Within PBEsol, the (110) surface of B2 ScAg (Pm-3m) (14.4 Å film) is found to have a surface energy of 1.28 J/m².